When Co3Ni(111) (#221) (10.0 Å film) is calculated with r2SCAN, the work function φ is 4.96 eV.

We ran PBEsol on the (100) surface of Sr2CoPtO6 (I4/m) (7.9 Å film) and found that its work function φ is 5.16 eV.

When InGeTe3(010) (#11) (8.5 Å film) is calculated with WC, the work function φ is 4.90 eV.

When the (0001) surface of Hf3ZrIn3 (P63/m) (5.0 Å film) is calculated with PBEsol, the work function φ is 4.05 eV.